hybrid DFT (HSE06) gives Y<sub>5</sub>Pb<sub>2</sub>O<sub>12</sub> (No. 12) a calculated band gap of 0.00 eV.
TASK gives In3Al2N5 (I-4m2) a calculated band gap of 1.36 eV. Experimentally, Al0.40In0.60N (alloy, P63mc) has an optical gap of 2.3 eV (film, 298 K, apparent gap, high residual carrier concentration, optical transmittance).